| Formula | Symmetry | Theory | Remark | Result |
|---|---|---|---|---|
| Ba2AmTaO6 | R-3 | DFT-r2SCAN | - | net moment 0.60 μB per atom |
| tetragonal Ba2AuGa3Sn4 | P-4m2 | DFT-r2SCAN | - | shear modulus 18.9 GPa; Young's modulus 50.4 GPa; Poisson ratio 0.33; density 7.11 g/cm³; hydrostatic bulk modulus 50.2 GPa; universal anisotropy index 1.8 |
| tetragonal Ba2La4As3O2 | I4/mmm | r2SCAN+rVV10 | metallic, and in good metals electrons carry most of the heat | bulk over shear modulus 2.03; longitudinal sound speed 4.14 km/s; transverse sound speed 2.26 km/s; mean sound speed 2.52 km/s; Debye temperature 249 K; minimum lattice thermal conductivity 0.53 W/(m K) |
| CoTa3(PO4)6 | P1 | r2SCAN+U shifted to the HSE06 gap | - | onset of direct absorption at 1 per μm 3.36 eV; calculated onset above band gap 0.02 eV; onset of direct absorption at 10 per μm 3.93 eV; direct absorption at 589 nm 0.00 per μm; efficiency of an ideal solar cell 0.5 μm thick by direct absorption 1.8 % |